First-principles data

- MgRu2Ge2(100) surface in No. 139, 8.4 Å thick: HSE06 workfunction 4.57 eV